formula	space group	system	functional	remark	result
Mg2Au4Sn	C2/m	Ga substituting for Au (next to 8 Au and 6 Mg), 1 in 24	HSE12	-	density of states within about 0.4 eV of the Fermi level 0.205 states/eV per atom
CrMn2C	Cmcm	(110) surface, 10.1 Å film	r²SCAN	doubtful	net moment 0.9 μB per atom